When the reaction (CH3)2NNH2* → N(CH3)2* + NH2* on Mo(110) precovered with 10.7 F per nm² (1.12 nm² cell) is calculated with optB88-vdW//rev-vdW-DF2 (remark: the same calculation in rev-vdW-DF2 missed its lab check on clean surfaces' barriers; the layer has a lower arrangement that the search missed; the layer rearranges into a higher form than its reference, and a lower one may exist; any barrier to entering the layer is left out), the E_TS − E(gas-phase reactant) is -1.57 eV. We ran r²SCAN+rVV10//rev-vdW-DF2 on the reaction Rh(EtCp)(cod)* → Rh(cyclo[C(CHCH3)CHCHCHCH])(cod)* + H* on Rh(211) precovered with 1.1 (EtCp) per nm² (1.78 nm² cell, cod: 1,5-cyclooctadiene) (remark: the same calculation in rev-vdW-DF2 missed its lab check on clean surfaces' barriers; the slab's lower magnetic state isn't used) and found that its E_TS − E(gas-phase reactant) is -2.65 eV and its difference in gas-referenced transition-state energy between the covered and clean surfaces (covered − clean) is 0.78 eV. We ran optB88-vdW//rev-vdW-DF2 on the reaction Ru(cymene)(chd)* → Ru(cyclo[C(C(CH3)2)CHCHC(CH3)CHCH])(chd)* + H* on Ru(0001) precovered with 5.7 CO per nm² (1.59 nm² cell, chd: 1,3-cyclohexadiene, cymene: p-cymene) (remark: the same calculation in rev-vdW-DF2 missed its lab check on clean surfaces' barriers; any barrier to entering the layer is left out) and found that its E_TS − E(gas-phase reactant) is -1.39 eV. We ran rev-vdW-DF2 on the reaction Mo((CH3)3CN)2(N(CH3)2)2* → Mo((CH3)3CN)2(N(CH3)2)* + N(CH3)2* on Si-terminated tetragonal MoSi2(112) precovered with 1.8 (CH3)3CN per nm² (1.65 nm² cell) (remark: this method missed its lab check on clean surfaces' barriers; the barrier may be far too high, as the path may not begin at the reactant's lowest pose; the surface itself rearranges; the layer rearranges into a higher form than its reference, and a lower one may exist) and found that its E_TS − E(gas-phase reactant) is -0.54 eV.